ωB97M-V/SMD//B3LYP-D4 predicts that the second reaction intermediate of aqueous-phase cleavage of Si(SiH3)F2-SiH3, a silicon cluster model, at the Si-Si bond by the HF2⁻ anion (1 further explicit water, etchant at 1 mol/L, associative path; at this point: with the bond broken and a new group on the center) has an intrinsic atomic orbital charge on the central Si of 1.66 e and an intrinsic atomic orbital charge on the leaving Si of -0.26 e.

ωB97M-V/SMD//B3LYP-D4 predicts that the third transition state in the aqueous cleavage of the Si-Si bond of SiH3-SiH3 (a cluster model of silicon) by OH⁻ (4 further explicit waters, etchant at 1 mol/L, associative path; at this point: H transfer) has an intrinsic atomic orbital charge on the central Si of 1.01 e and an intrinsic atomic orbital charge on the leaving Si of -0.08 e.

ωB97M-V/SMD//B3LYP-D4 predicts that the intermediate in the aqueous cleavage of the Si-Si bond of Si(OH)-Si at a corner of a ten-atom cage cut from silicon and capped with H, as on a (111) face (a cluster model of silicon) by OH⁻ with N(CH3)4⁺ (3 further explicit waters, etchant at 1 mol/L, its parts already together, direct path with no adduct; at this point: with the bond broken and a new group on the center) has an intrinsic atomic orbital charge on the central Si of 1.09 e and an intrinsic atomic orbital charge on the leaving Si of -0.31 e.